Relaxed structures from a DFT study of a Si vacancy near the interface of HfO2/SiO2 on Si(110)

They can include metastable forms and reference structures, such as a clean host or a free molecule. Learned potentials proposed many of the starting structures, and made any amorphous part.

A periodic cell (H4Hf34O130Si121, charge -4), relaxed in r2SCAN:
289
Lattice="10.8885 0 0 0 11.549 0 -0.6497 0.8591 35.8661" pbc="T T T"
Si 2.596 9.563 0.131
Si 6.632 7.85 0.236
Si 7.874 9.913 0.215
Si 7.84 5.804 0.27
Si 6.457 0.248 0.426
Si 2.505 1.974 0.383
Si 6.639 3.806 0.364
Si 8.059 1.919 0.503
Si 1.1 3.854 0.525
Si 2.037 6.042 0.491
Si 1.274 11.503 0.528
Si 10.836 7.503 1.356
Si 9.456 9.556 2.023
Si 9.324 5.799 2.14
Si 3.832 5.937 2.119
Si 5.22 3.974 2.246
Si 5.254 7.853 2.178
Si 3.845 9.749 2.161
Si 5.175 0.105 2.34
Si 3.865 2.045 2.305
Si 9.422 1.883 2.386
Si 10.641 3.851 2.397
Si 10.77 11.502 2.387
Si 1.084 7.742 3.871
Si 8.086 9.629 4.026
Si 6.64 3.957 4.144
Si 2.545 5.903 4.129
Si 8.026 5.875 4.106
Si 6.635 7.771 4.098
Si 2.525 9.609 4.119
Si 6.69 11.573 4.133
Si 2.505 2.01 4.213
Si 7.97 1.987 4.211
Si 1.192 3.963 4.245
Si 1.231 11.569 4.256
Si -0.105 7.774 5.954
Si 5.293 7.767 6.039
Si 3.919 9.671 6.036
Si 9.374 9.67 6.031
Si 5.296 11.587 6.045
Si 3.953 1.995 6.072
Si 9.368 2.017 6.125
Si 5.289 3.94 6.078
Si 3.916 5.856 6.063
Si 9.372 5.885 6.051
Si 10.71 11.616 6.105
Si 10.721 3.953 6.166
Si 1.219 7.792 7.944
Si 2.595 2.014 8.007
Si 6.647 3.942 8.008
Si 2.592 5.863 8.033
Si 8.008 5.874 7.971
Si 6.623 7.781 7.974
Si 2.594 9.703 7.995
Si 8 9.694 7.975
Si 1.232 11.631 7.968
Si 6.635 11.631 7.984
Si 8.005 2.013 8.05
Si 1.226 3.942 8.083
Si 9.431 5.896 9.848
Si -0.171 11.636 9.819
Si -0.117 7.819 9.892
Si 5.269 7.789 9.906
Si 9.372 9.72 9.905
Si 5.283 11.652 9.914
Si 3.911 2.042 9.967
Si 9.416 2.027 9.96
Si 5.325 3.935 9.967
Si -0.139 3.971 10.027
Si 3.932 5.842 9.997
Si 3.922 9.726 9.967
Si 6.726 7.791 11.738
Si 1.151 11.651 11.702
Si 2.405 2.089 11.825
Si 6.864 3.939 11.788
Si 8.117 5.908 11.754
Si 1.254 7.782 11.826
Si 6.681 11.692 11.803
Si 8.135 1.98 11.935
Si 8.054 9.745 11.882
Si 2.54 9.753 11.911
Si 2.578 5.864 11.96
Si 1.053 3.99 12.096
Si 5.393 4.022 13.538
Si 5.17 0.349 13.572
Si 3.854 2.267 13.6
Si 5.413 7.933 13.64
Si -0.059 7.729 13.749
Si 4.108 9.836 13.685
Si -0.092 11.643 13.655
Si 4.091 5.934 13.784
Si 9.31 5.93 13.764
Si 9.505 9.631 13.79
Si 9.274 1.835 14.052
Si 10.481 3.933 14.139
O 1.26 11.801 14.648
H 5.914 0.547 14.819
H 8.315 6.146 14.855
O 6.38 8.313 14.921
O 3.296 2.714 15.129
O 5.631 3.893 15.219
O 0.819 7.78 15.182
O 8.785 9.283 15.25
O 8.307 1.394 15.343
O 3.507 5.412 15.275
O 3.856 9.607 15.318
O 0.263 4.192 15.665
Si 4.099 3.974 15.864
Si 7.309 9.173 15.918
O 6.905 10.736 16.143
Si 1.293 11.507 16.224
O 0.444 10.139 16.405
Si 7.707 0.536 16.602
Si 0.915 8.597 16.566
Si 3.467 9.838 16.846
O 2.751 11.294 16.875
O 0.612 1.155 17.006
Si -0.097 4.466 17.211
O 2.42 8.63 17.167
O 7.216 8.399 17.317
O 9.432 5.344 17.383
O 6.664 1.437 17.466
O 4.015 3.892 17.452
O 8.894 11.614 17.605
O -0.044 8.004 17.697
O 1.087 5.224 18.018
O 4.554 9.842 18.043
O 10.46 3.127 18.052
Si 0.542 1.902 18.417
O 7.083 5.857 18.644
Si 8.669 5.723 18.738
Si 6.568 1.794 19.058
O 1.98 2.313 19.055
O 9.012 7.3 19.186
Hf 6.874 7.906 19.175
Si 10.509 7.976 19.261
O 7.37 3.144 19.38
Hf 3.756 3.614 19.419
Hf 9.171 11.117 19.485
O -0.048 0.973 19.636
O 5.047 2.021 19.579
Si 1.304 5.506 19.627
O 4.78 7.86 19.637
Si 4.233 9.437 19.608
O 7.776 9.594 19.793
O 7.313 0.581 19.894
O 2.879 5.547 19.88
O 0.619 6.949 19.999
O 10.425 9.418 19.994
O 9.024 4.973 20.13
O 2.742 9.778 20.073
O 0.611 4.347 20.52
O 5.072 4.799 20.501
O 5.259 10.083 20.667
Hf 7.015 4.511 20.776
O 6.73 6.712 21.021
Hf 1.672 1.495 21.11
O 3.091 2.921 21.226
Hf 4.475 6.629 21.41
Hf 6.925 10.751 21.535
O 9.049 11.298 21.526
O 3.199 11.983 21.736
Hf 10.126 4.681 21.957
O 3.07 7.984 21.981
O 0.728 11.223 22.028
O 6.394 3.082 22.125
O 9.567 7.445 22.117
Hf 2.494 10.014 22.099
Hf 9.986 9.455 22.25
Hf 4.578 2.063 22.37
O 7.805 9.202 22.539
O 8.105 5.03 22.583
O 5.816 11.954 22.607
O 9.494 2.875 22.691
O 3.379 5.648 22.82
Hf 7.738 7.14 22.813
O 1.077 2.159 22.903
O 0.533 5.575 23.044
O 0.946 8.818 22.952
O 5.602 7.458 23.091
Hf 10.197 0.898 23.29
Hf 1.787 7.038 23.47
O 3.768 10.045 23.745
Hf 7.613 2.919 23.771
O 3.651 3.133 23.903
O 9.772 10.508 23.917
O 8.303 1.028 24.006
O 5.926 4.851 24.505
Hf 4.851 11.723 24.545
Hf 3.97 5.008 24.623
Hf 4.953 8.58 24.622
O 6.334 10.146 24.641
O 5.999 1.968 24.726
Hf 1.888 2.426 24.833
O 8.322 6.817 24.786
O 3.329 7.224 24.841
O 0.175 1.217 25.09
O 3.061 0.882 25.373
O 1.996 4.435 25.38
O 0.646 6.92 25.411
Hf 8.257 10.658 25.454
O 7.905 3.607 25.66
Hf 7.129 5.539 26.044
O 5.851 7.204 26.056
O 9.669 9.324 26.082
Hf 9.76 7.444 26.163
O 4.475 9.371 26.591
O 8.877 12.129 26.563
Hf 6.349 2.431 26.718
O 3.839 5.568 26.73
O 5.232 11.979 26.651
Hf 1.675 5.791 26.889
O 1.54 2.203 26.998
Hf -0.134 0.66 27.144
O 4.341 2.717 27.229
O 7.335 10.002 27.154
O 6.195 4.382 27.423
O 8.542 6.267 27.388
Hf 3.205 0.953 27.479
Hf 4.412 7.492 27.487
O 1.71 10.975 27.459
O 2.402 7.688 27.628
O 0.077 4.809 27.692
Hf 5.65 10.361 27.911
O -0.166 7.547 28.048
Hf 1.09 9.168 28.311
Hf 4.374 4.348 28.45
O 6.874 1.781 28.486
O -0.469 1.906 28.582
O 2.42 4.688 28.561
O -0.515 10.55 28.577
Hf 0.985 3.199 28.853
O 5.234 8.682 28.986
Hf 9.714 5.891 29.089
O 4.895 6.224 29.065
O 4.294 11.614 29.053
O 2.607 1.996 29.366
O 8.162 11.521 29.749
O 8.177 4.87 29.853
Si 7.366 1.356 29.958
Si 9.601 10.846 29.981
O 1.693 9.032 30.112
O 0.167 4.621 30.24
O 4.739 3.472 30.307
Hf 4.146 1.331 30.637
O 8.35 2.424 30.644
O 9.626 7.001 30.739
Hf 5.304 7.395 30.683
O 9.283 9.478 30.704
O 6.08 1.096 30.892
O -0.265 11.721 30.879
O 7.146 7.866 31.072
Si 8.143 3.94 31.167
Si 8.707 8.152 31.397
O 3.904 8.497 31.466
O 0.438 2.582 31.642
Si 2.309 8.645 31.578
Si 0.033 4.158 31.813
Si 5.18 4.178 31.75
O 4.825 5.729 31.75
O 6.766 4.025 32
O 1.669 7.257 32.096
O 3.418 11.884 32.133
Si -0.104 1.122 32.164
O 9.36 4.277 32.204
O 1.894 9.778 32.624
O 4.37 3.126 32.734
O 1.046 4.899 32.828
O 9.364 1.203 32.92
O 8.781 8.46 32.99
Si 2.37 11.221 33.176
O 1.038 12.141 33.151
Si 1.111 6.456 33.381
O -0.412 6.767 33.728
Si 9.263 7.643 34.297
Si 4.295 2.963 34.38
Si 8.941 1.052 34.479
O 8.097 6.61 34.747
O 1.943 6.819 34.732
O 2.892 11.048 34.687
O 8.024 11.27 34.69
O 2.75 2.925 34.834
O 5.035 1.611 34.878
O 8.191 2.425 34.93
O 5.026 4.31 34.914
H 5.048 8.653 34.933
O -0.59 0.901 35.285
H -0.518 4.594 35.257
O 9.669 8.557 35.563

A periodic cell (H4Hf34O130Si121, charge -4), relaxed in r2SCAN:
289
Lattice="10.8885 0 0 0 11.549 0 -0.6497 0.8591 35.8661" pbc="T T T"
Si 2.505 6.183 0.064
Si 6.856 4.079 0.301
Si 8.145 6.196 0.292
Si 6.713 8.083 0.336
Si 7.931 10.116 0.409
Si 2.579 2.036 0.462
Si 1.245 4.09 0.513
Si 1.259 11.429 0.476
Si 6.53 0.453 0.601
Si 8.141 2.133 0.552
Si 3.991 6.075 2.049
Si 0.048 8.1 2.091
Si 3.744 9.877 2.125
Si 5.404 4.159 2.222
Si 5.283 8.063 2.235
Si 3.991 2.219 2.343
Si 9.49 6.152 2.261
Si 9.388 9.902 2.311
Si -0.036 0.194 2.418
Si 5.162 0.194 2.433
Si 9.559 2.17 2.392
Si 10.779 4.167 2.397
Si 2.645 6.085 4.08
Si 1.237 8 4.144
Si 6.693 0.26 4.229
Si 2.604 2.226 4.243
Si 8.072 2.18 4.225
Si 6.747 4.146 4.175
Si 8.092 6.084 4.173
Si 6.668 7.965 4.154
Si 2.672 9.861 4.213
Si 8.038 9.879 4.227
Si 1.322 0.235 4.291
Si 1.279 4.17 4.277
Si -0.095 0.256 6.143
Si 5.343 0.262 6.149
Si 3.999 2.203 6.138
Si 5.357 4.13 6.095
Si 3.971 6.045 6.067
Si 9.428 6.053 6.12
Si -0.07 7.955 6.111
Si 5.343 7.952 6.095
Si 3.996 9.875 6.149
Si 9.431 9.872 6.14
Si 9.438 2.193 6.159
Si -0.096 4.131 6.196
Si 1.292 0.24 8.021
Si 6.698 4.101 8.043
Si 8.059 6.029 8.029
Si 1.285 7.947 8.048
Si 6.681 7.938 8.018
Si 6.693 0.254 8.07
Si 2.64 2.18 8.062
Si 8.065 2.179 8.086
Si 1.271 4.098 8.129
Si 2.647 6.009 8.053
Si 2.651 9.866 8.081
Si 8.046 9.857 8.059
Si 9.47 6.016 9.908
Si 5.314 7.912 9.934
Si -0.131 11.757 9.859
Si 9.458 2.149 10.003
Si 3.952 2.169 10.02
Si 5.371 4.056 10
Si 3.982 5.963 10.021
Si -0.08 7.939 9.964
Si 9.41 9.844 9.98
Si 3.974 9.851 10.043
Si 5.329 11.783 9.99
Si -0.102 4.094 10.066
Si 1.185 11.74 11.742
Si 6.893 4.028 11.831
Si 8.143 5.996 11.803
Si 6.757 7.879 11.767
Si 2.427 2.182 11.854
Si 1.302 7.871 11.875
Si 8.08 9.832 11.944
Si 6.718 11.787 11.882
Si 8.173 2.071 11.973
Si 2.611 5.948 11.974
Si 2.578 9.847 11.97
Si 1.084 4.083 12.13
Si 5.194 0.435 13.641
Si 3.87 2.341 13.625
Si 5.412 4.094 13.57
Si 5.428 7.991 13.652
Si 4.148 9.912 13.736
Si -0.06 11.684 13.69
Si 4.106 6.002 13.809
Si 9.339 5.981 13.809
Si -0.02 7.767 13.777
Si 9.542 9.668 13.835
Si 9.312 1.881 14.083
Si 10.511 3.977 14.157
O 1.297 11.798 14.685
H 5.883 0.684 14.912
H 8.357 6.203 14.909
O 6.419 8.309 14.928
O 3.301 2.785 15.149
O 0.87 7.789 15.2
O 5.642 3.959 15.252
O 3.521 5.482 15.303
O 8.827 9.287 15.29
O 8.336 1.413 15.36
O 3.908 9.652 15.365
O 0.309 4.206 15.679
Si 4.106 4.039 15.887
Si 7.337 9.175 15.924
O 6.92 10.739 16.108
Si 1.307 11.498 16.259
O 0.467 10.126 16.442
Si 7.721 0.531 16.592
Si 0.954 8.588 16.593
Si 3.495 9.856 16.887
O 2.758 11.302 16.933
O 0.592 1.139 17.019
Si -0.074 4.457 17.22
O 2.459 8.632 17.19
O 7.226 8.407 17.325
O 9.452 5.33 17.379
O 6.667 1.412 17.458
O 4.011 3.93 17.474
O 8.891 11.587 17.607
O -0.005 7.967 17.707
O 1.111 5.205 18.035
O 10.465 3.119 18.055
O 4.583 9.849 18.082
Si 0.527 1.882 18.431
O 7.085 5.829 18.613
Si 8.669 5.693 18.727
Si 6.563 1.748 19.051
O 1.975 2.271 19.061
O 9.015 7.268 19.176
Hf 6.865 7.866 19.163
Si 10.514 7.935 19.263
O 7.376 3.09 19.381
Hf 3.748 3.562 19.421
O 5.035 1.978 19.545
Hf 9.158 11.077 19.482
O -0.068 0.951 19.646
Si 1.306 5.472 19.647
O 4.769 7.808 19.615
Si 4.233 9.388 19.624
O 7.77 9.549 19.803
O 7.294 0.528 19.891
O 2.879 5.515 19.919
O 0.613 6.911 20.019
O 10.42 9.38 19.989
O 9.015 4.932 20.115
O 2.738 9.734 20.073
O 0.607 4.294 20.507
O 5.071 4.738 20.488
O 5.251 9.998 20.711
Hf 7.01 4.453 20.768
O 6.717 6.658 20.997
Hf 1.674 1.437 21.11
O 3.097 2.857 21.234
Hf 4.448 6.56 21.387
Hf 6.921 10.693 21.542
O 9.046 11.248 21.526
O 3.193 11.921 21.755
Hf 10.108 4.598 21.938
O 3.051 7.916 21.959
O 0.722 11.158 22.018
O 6.381 3.012 22.103
O 9.559 7.391 22.103
Hf 2.484 9.948 22.099
Hf 9.984 9.387 22.231
Hf 4.567 1.994 22.398
O 7.806 9.148 22.542
O 8.094 4.971 22.566
O 5.799 11.885 22.606
O 9.463 2.795 22.669
O 3.359 5.571 22.802
Hf 7.718 7.085 22.778
O 1.053 2.095 22.892
O 0.936 8.752 22.942
O 0.512 5.497 23.013
O 5.588 7.392 23.075
Hf 10.17 0.828 23.253
Hf 1.767 6.96 23.439
O 3.749 9.959 23.748
Hf 7.583 2.822 23.752
O 3.618 3.052 23.911
O 9.773 10.428 23.909
O 8.269 0.934 23.971
O 5.884 4.759 24.461
Hf 4.839 11.624 24.542
Hf 3.931 4.933 24.615
Hf 4.933 8.489 24.616
O 6.323 10.057 24.614
O 5.947 1.891 24.695
Hf 1.868 2.33 24.833
O 8.258 6.762 24.752
O 3.307 7.143 24.807
O 0.129 1.15 25.064
O 3.052 0.774 25.364
O 1.95 4.336 25.363
O 0.609 6.806 25.351
Hf 8.257 10.531 25.41
O 7.859 3.509 25.645
Hf 7.077 5.438 26.003
O 5.797 7.09 26.036
Hf 9.728 7.336 26.094
O 9.763 9.234 26.087
O 8.798 12.018 26.532
O 4.486 9.281 26.607
Hf 6.285 2.343 26.694
O 3.778 5.469 26.721
O 5.257 11.868 26.662
Hf 1.617 5.689 26.873
O 1.517 2.068 26.981
O 7.347 9.777 27.065
Hf -0.186 12.11 27.089
O 4.268 2.595 27.217
O 8.508 6.146 27.323
O 6.107 4.302 27.368
O 1.642 10.872 27.364
Hf 3.183 0.798 27.466
Hf 4.381 7.386 27.476
O 2.374 7.607 27.503
O 0.039 4.624 27.628
O -0.152 7.315 27.942
Hf 5.72 10.226 27.915
Hf 0.984 9.046 28.104
O 6.705 1.814 28.528
O 10.353 1.783 28.542
Hf 4.318 4.216 28.454
O 2.369 4.549 28.538
O 10.287 10.475 28.485
Hf 0.95 3.038 28.809
Hf 9.679 5.691 28.989
O 5.324 8.533 28.964
O 4.821 6.101 29.059
O 4.236 11.429 29.055
O 2.521 1.774 29.369
O 7.876 11.368 29.534
O 8.152 4.649 29.739
Si 9.324 10.664 29.782
Si 7.183 1.234 29.942
O 1.672 8.834 29.853
O 0.11 4.427 30.176
O 8.901 9.201 30.219
O 4.566 3.296 30.334
O 8.24 2.216 30.646
O 9.621 6.823 30.623
Hf 3.979 1.065 30.681
Hf 5.268 7.249 30.677
O 5.93 0.944 30.917
O 10.185 11.489 30.865
Si 8.072 3.77 31.084
O 7.113 7.546 31.22
Si 8.676 7.972 31.232
Si 2.249 8.411 31.313
O 3.855 8.428 31.341
O 0.295 2.353 31.553
Si -0.053 3.947 31.733
Si 5.086 4.051 31.723
O 4.719 5.603 31.713
O 1.755 6.931 31.749
O 6.688 3.933 31.881
Si -0.36 0.933 32.08
O 9.281 4.122 32.127
O 3.2 11.589 32.199
O 1.59 9.477 32.295
O 0.969 4.688 32.732
O 9.055 8.54 32.694
O 4.377 3.09 32.839
O 9.198 1.198 32.942
O 0.762 11.83 33.007
Si 1.273 6.254 33.142
Si 2.022 10.826 33.068
O -0.128 6.864 33.629
Si 9.765 8.058 34.063
O 2.333 6.492 34.358
Si 8.957 1.203 34.538
Si 4.391 3.09 34.484
O 2.186 10.327 34.605
O -0.312 9.293 34.721
O 8.149 2.552 34.943
O 2.849 3.09 34.948
O 5.19 4.447 34.915
O 8.173 11.381 34.924
O 5.086 1.731 35.038
O 8.626 7.373 34.988
H 5.193 8.91 34.984
O -0.497 1.294 35.229
H -0.396 4.798 35.269
Si 0.984 9.745 35.727

A periodic cell (H4Hf34O130Si121, charge -3, net moment 1 μB), relaxed in r2SCAN:
289
Lattice="10.8885 0 0 0 11.549 0 -0.6497 0.8591 35.8661" pbc="T T T"
Si 2.503 6.17 0.063
Si 6.853 4.06 0.292
Si 8.143 6.18 0.285
Si 6.705 8.062 0.329
Si 7.923 10.096 0.397
Si 2.572 2.021 0.454
Si 8.134 2.112 0.543
Si 1.238 4.075 0.504
Si 1.251 11.412 0.47
Si 6.523 0.433 0.591
Si 3.986 6.054 2.047
Si 0.038 8.076 2.088
Si 3.738 9.85 2.122
Si 5.398 4.138 2.215
Si 5.279 8.04 2.23
Si 3.983 2.198 2.335
Si 9.481 6.131 2.258
Si 9.379 9.878 2.302
Si 5.153 0.172 2.423
Si 10.842 0.172 2.413
Si 9.552 2.15 2.384
Si 10.77 4.147 2.389
Si 2.635 6.065 4.075
Si 1.226 7.979 4.14
Si 6.684 0.24 4.22
Si 2.594 2.205 4.235
Si 8.063 2.16 4.218
Si 6.738 4.125 4.169
Si 8.082 6.062 4.168
Si 6.66 7.945 4.151
Si 2.661 9.839 4.208
Si 8.029 9.859 4.218
Si 1.312 0.213 4.285
Si 1.27 4.15 4.269
Si -0.104 0.236 6.14
Si 5.336 0.246 6.141
Si 3.988 2.185 6.13
Si 5.348 4.113 6.09
Si 3.961 6.028 6.062
Si 9.417 6.034 6.116
Si -0.079 7.936 6.108
Si 5.334 7.936 6.092
Si 3.987 9.858 6.143
Si 9.419 9.851 6.134
Si 9.428 2.172 6.155
Si -0.105 4.112 6.189
Si 1.283 0.227 8.019
Si 6.689 4.089 8.039
Si 2.638 6 8.048
Si 8.05 6.017 8.028
Si 1.279 7.937 8.043
Si 6.668 7.922 8.019
Si 6.687 0.242 8.062
Si 2.633 2.168 8.058
Si 8.057 2.169 8.085
Si 1.266 4.086 8.12
Si 8.035 9.844 8.057
Si 2.645 9.855 8.078
Si 9.466 6.018 9.904
Si 5.306 7.91 9.943
Si -0.134 11.757 9.863
Si 3.948 2.164 10.015
Si 9.456 2.152 10.001
Si 5.367 4.054 9.999
Si 3.97 5.957 10.021
Si -0.081 7.941 9.961
Si 9.405 9.842 9.976
Si 3.966 9.852 10.042
Si 5.329 11.78 9.988
Si -0.103 4.097 10.059
Si 1.181 11.748 11.748
Si 6.895 4.037 11.828
Si 8.145 6.005 11.803
Si 6.757 7.886 11.772
Si 2.428 2.187 11.853
Si 1.298 7.883 11.877
Si 8.083 9.838 11.945
Si 6.72 11.792 11.878
Si 8.17 2.078 11.977
Si 2.604 5.957 11.984
Si 2.577 9.859 11.977
Si 1.085 4.087 12.124
Si 5.198 0.447 13.637
Si 3.873 2.352 13.62
Si 5.415 4.106 13.568
Si 5.432 8.005 13.662
Si 4.147 9.924 13.745
Si -0.063 11.698 13.701
Si 4.107 6.012 13.813
Si 9.341 5.996 13.81
Si -0.018 7.784 13.785
Si 9.54 9.681 13.842
Si 9.305 1.893 14.093
Si 10.511 3.993 14.162
O 1.293 11.815 14.693
H 5.885 0.703 14.907
H 8.359 6.218 14.91
O 6.419 8.324 14.938
O 3.307 2.794 15.146
O 5.649 3.966 15.247
O 0.873 7.804 15.206
O 3.529 5.492 15.308
O 8.825 9.304 15.297
O 8.329 1.444 15.376
O 3.912 9.675 15.375
O 0.305 4.216 15.683
Si 4.114 4.045 15.883
Si 7.335 9.197 15.931
O 6.918 10.761 16.107
Si 1.304 11.513 16.267
O 0.466 10.139 16.447
Si 7.709 0.554 16.604
Si 0.957 8.602 16.599
Si 3.495 9.877 16.897
O 2.754 11.32 16.942
O 0.584 1.151 17.026
Si -0.081 4.47 17.223
O 2.462 8.65 17.197
O 7.224 8.436 17.336
O 9.446 5.346 17.378
O 6.645 1.42 17.477
O 4.025 3.93 17.47
O 8.878 11.609 17.618
O -0.001 7.979 17.713
O 1.106 5.216 18.037
O 10.457 3.134 18.06
O 4.582 9.871 18.095
Si 0.52 1.898 18.436
O 7.079 5.846 18.619
Si 8.665 5.713 18.725
Si 6.555 1.761 19.071
O 1.97 2.285 19.065
O 9.011 7.287 19.174
Hf 6.861 7.886 19.17
Si 10.512 7.949 19.266
O 7.371 3.105 19.383
Hf 3.736 3.588 19.411
Hf 9.158 11.091 19.489
O 5.034 1.996 19.6
Si 1.297 5.484 19.648
O 4.766 7.829 19.626
Si 4.234 9.41 19.637
O -0.072 0.968 19.654
O 7.767 9.564 19.825
O 7.294 0.544 19.91
O 2.872 5.523 19.916
O 0.606 6.921 20.026
O 10.419 9.394 19.994
O 9.01 4.953 20.114
O 2.741 9.759 20.091
O 0.602 4.303 20.507
O 5.064 4.753 20.489
O 5.254 10.018 20.724
Hf 7.006 4.477 20.761
O 6.714 6.676 21.002
Hf 1.663 1.447 21.118
O 3.09 2.877 21.227
Hf 4.451 6.578 21.395
O 9.048 11.26 21.532
Hf 6.926 10.708 21.554
O 3.192 11.947 21.782
Hf 10.104 4.618 21.935
O 3.056 7.931 21.974
O 0.725 11.173 22.017
O 6.369 3.025 22.102
O 9.554 7.404 22.106
Hf 2.485 9.961 22.116
Hf 9.986 9.4 22.239
Hf 4.567 2.021 22.344
O 8.082 4.98 22.564
O 7.804 9.166 22.566
O 5.779 11.9 22.613
O 9.456 2.821 22.67
O 3.364 5.575 22.805
Hf 7.717 7.097 22.788
O 1.04 2.12 22.885
O 0.937 8.763 22.95
O 0.513 5.509 23.009
O 5.589 7.396 23.083
Hf 10.157 0.846 23.253
Hf 1.765 6.966 23.447
Hf 7.586 2.86 23.752
O 3.758 9.98 23.758
O 3.627 3.03 23.89
O 9.775 10.45 23.912
O 8.26 0.962 23.956
O 5.894 4.743 24.464
Hf 3.939 4.923 24.609
Hf 4.914 8.488 24.621
O 6.304 10.077 24.628
Hf 4.887 11.644 24.554
O 5.959 1.898 24.708
Hf 1.863 2.337 24.833
O 8.265 6.753 24.753
O 3.311 7.143 24.81
O 0.131 1.162 25.058
O 3.072 0.787 25.332
O 0.62 6.804 25.349
O 1.965 4.335 25.352
Hf 8.26 10.524 25.42
O 7.872 3.512 25.651
Hf 7.081 5.444 26.014
O 5.801 7.09 26.032
Hf 9.736 7.327 26.097
O 9.754 9.223 26.071
O 8.807 12.015 26.522
O 4.488 9.277 26.61
Hf 6.308 2.347 26.707
O 3.792 5.462 26.713
O 5.264 11.859 26.653
Hf 1.629 5.687 26.875
O 1.53 2.068 26.969
O 7.349 9.776 27.069
Hf -0.175 12.109 27.085
O 4.287 2.592 27.212
O 8.514 6.144 27.326
O 6.124 4.299 27.381
O 1.653 10.873 27.352
Hf 3.192 0.799 27.455
Hf 4.389 7.379 27.48
O 2.383 7.598 27.505
O 0.05 4.625 27.625
O -0.144 7.318 27.942
Hf 5.722 10.22 27.926
Hf 0.998 9.044 28.109
O 6.716 1.786 28.528
O 10.363 1.783 28.531
Hf 4.327 4.209 28.458
O 2.379 4.545 28.532
O 10.297 10.473 28.473
Hf 0.958 3.037 28.81
Hf 9.686 5.685 28.996
O 5.33 8.526 28.963
O 4.242 11.428 29.043
O 4.827 6.095 29.058
O 2.531 1.771 29.354
O 7.886 11.347 29.543
O 8.163 4.635 29.737
Si 9.341 10.653 29.779
Si 7.192 1.215 29.947
O 1.688 8.833 29.854
O 0.12 4.421 30.174
O 8.941 9.185 30.213
O 4.576 3.287 30.331
O 8.248 2.203 30.643
O 9.631 6.807 30.631
Hf 3.986 1.061 30.679
Hf 5.278 7.239 30.682
O 5.935 0.928 30.916
O 10.205 11.486 30.854
Si 8.08 3.757 31.083
O 7.125 7.547 31.207
Si 8.689 7.965 31.232
Si 2.26 8.405 31.316
O 3.866 8.421 31.343
O 0.305 2.345 31.547
Si -0.045 3.939 31.733
Si 5.094 4.039 31.723
O 4.731 5.592 31.712
O 1.762 6.925 31.748
O 6.696 3.918 31.879
Si -0.35 0.925 32.077
O 9.289 4.11 32.124
O 3.206 11.584 32.191
O 1.599 9.471 32.297
O 0.977 4.682 32.73
O 9.058 8.533 32.696
O 4.378 3.074 32.831
O 9.203 1.181 32.933
O 0.771 11.826 33.006
Si 1.278 6.248 33.141
Si 2.031 10.822 33.066
O -0.125 6.856 33.627
Si 9.77 8.051 34.064
O 2.335 6.485 34.359
Si 8.951 1.182 34.529
Si 4.385 3.072 34.477
O 2.196 10.326 34.603
O -0.302 9.285 34.719
O 8.143 2.53 34.935
O 2.842 3.073 34.94
O 5.184 4.429 34.909
O 8.166 11.36 34.912
O 5.078 1.712 35.03
O 8.632 7.368 34.992
H 5.18 8.886 34.981
O -0.505 1.272 35.226
H -0.404 4.785 35.26
Si 0.995 9.74 35.72
